Simulation summary

[r²SCAN] Ni2PtZn (No. 119): real part of the relative permittivity at 633 nm = -11, ε″(633 nm) = 28
[r2SCAN+rVV10] Sr4SiAs4 (No. 137): C11 = 85.9 GPa, C12 = 36.8 GPa, C13 = 24.7 GPa, C33 = 87.9 GPa, C44 = 25.8 GPa, C66 = 42.9 GPa
[r²SCAN] Ba6Ag5 (No. 71): average volume per atom = 37.0 A^3/atom
[r²SCAN] HfIr2Pt (No. 123): modulus of rigidity (G) = 171 GPa, E = 428 GPa, Poisson's ratio (μ) = 0.25, density = 20.3 g/cm^3, K = 287 GPa, Ranganathan–Ostoja-Starzewski anisotropy index = 0.30
[r²SCAN] InSn (Cmmm): calculated electronic band gap E_g with SOC included = 0.00 eV; vs observed: InSn (phase not stated): band gap 0 eV (a metal, no gap)
[r2SCAN+rVV10] Na3ErBr6 (No. 5): effective electron mass at 13° to the a* axis = 1.4 mₑ, electron effective mass m_e* along the b direction = 1.7 mₑ, electron effective mass in a direction tilted 13 degrees from the c axis = 1.9 mₑ
[r²SCAN] NbIr2Zn (No. 139): shortest Ir–Zn bond length = 2.71 Å, shortest Nb–Ir bond length = 2.71 Å
[r2SCAN+rVV10] Rb2CaCdSb2 (No. 72): electric field gradient V_zz at Rb = -2.19 ×10²¹ V/m², η of the EFG at Rb = 0.54, absolute value of eQV_zz/h at the rubidium nucleus = 7.08 MHz, highest-frequency Rb NQR line = 3.71 MHz, electric field gradient V_zz at Ca = 1.75 ×10²¹ V/m², η of the EFG at Ca = 0.50
[r2SCAN+rVV10] C24H28F10N2O6 (No. 2): electron effective mass at 6° from the b axis = 1.4 mₑ, electron effective mass at 29° from [110] = 1.5 mₑ, electron m* at 6° relative to the a–b plane normal = 10 mₑ
[r²SCAN] HfNbMoAl (No. 216): wavelength of the reflectance dip = 520 nm, R_min at the reflectivity dip = 45 %
[r²SCAN] Ti2GeO6 (No. 72): m_e*[100] = 1.5 mₑ, electron effective mass m_e* along the b direction = 3.7 mₑ, electron effective mass along the c axis = 5.7 mₑ
[r²SCAN] Sc4Mo2Zn3C3 (C2/c): N(E_F) = 0.48 per eV per atom
[r²SCAN] Sc3IrGe3 (Pnma): per-atom electron population of the occupied Sc(3d) states = 1.9, band center ε_3d − E_F of occupied Sc states = -2.13 eV, per-atom electron population of the occupied Ir(5d) states = 8.1, band center ε_5d − E_F of occupied Ir states = -3.23 eV, per-atom electron population of the occupied Ge(4s) states = 1.4, band center ε_4s − E_F of occupied Ge states = -9.44 eV
[r²SCAN] Cd2OTe (I-42d): C11 = 75.6 GPa, C12 = 59.2 GPa, C13 = 62.1 GPa, C33 = 79.3 GPa, C44 = 27.5 GPa, C66 = 14.5 GPa
[HSE] Fr2RuO2F4 (No. 12): calculated E_gap = 3.06 eV
[r2SCAN+rVV10 shifted to the HSE06 gap] RbYSe2 (No. 166): direct absorption edge (α = 1 μm⁻¹) = 3.62 eV, calculated E_onset − E_g = 0.85 eV, direct absorption edge (α = 10 μm⁻¹) = 3.66 eV, linear absorption coefficient (direct transitions, 589 nm) = 0.00 per μm, ideal solar conversion efficiency of a 0.5 micron thick PV cell without phonon-assisted absorption = 0.6 %
[r²SCAN] Fe14CoIr (No. 65): heat of formation = -0.08 eV atom⁻¹
[r²SCAN] LiPdPb (No. 194): ρλ along the worst axis = 11.7 ×10⁻¹⁶ Ω m²
[r²SCAN] Sc5IrGa4 (No. 123): heat of formation = -0.74 eV atom⁻¹
[r²SCAN] Sr2MgRh4Ga3 (P-4m2): interband contribution to ε_2 at 3 eV = 11, interband contribution to ε_2 at 5 eV = 3.6
[r²SCAN] MoRh3Al2 (No. 123): C11 = 442 GPa, C12 = 119 GPa, C13 = 168 GPa, C33 = 371 GPa, C44 = 159 GPa, C66 = 118 GPa
[r2SCAN+U+rVV10] KTlFeBr5 (No. 15): calculated E_gap = 1.79 eV
[r2SCAN+rVV10] C10H14CuN4O12 (No. 2): E above hull = 147 meV atom⁻¹, cohesive energy per atom = 4.78 eV atom⁻¹, density = 2.01 g/cm^3
[r²SCAN] BaAg2ZnSn (Imm2): shortest Ag–Zn bond length = 2.64 Å, shortest Zn–Sn bond length = 2.74 Å, shortest Ba–Ag bond length = 3.54 Å